First-principles data

formula  space group  case  method  result
NbTiS$_2$Se$_2$  C2/m  -  r²SCAN+rVV10  unit cell dimension a 5.972 Å; cell parameter along the b axis 3.450 Å; lattice parameter c 11.97 Å; mass per unit volume 4.887 g/cm^3; average nearest-neighbor distance 2.512 Å; Ti–neighbour distance averaged over the 6 closest atoms 2.431 Å
TiTa4  R-3m  Hf substituting for Ti, 1 in 7  r²SCAN  unit cell dimension a 4.681 Å; lattice parameter c 14.22 Å; average nearest-neighbor distance at the 8-coordinate dopant site 2.918 Å; ΔV$_{atom}$/V$_{atom}$ 0.777 %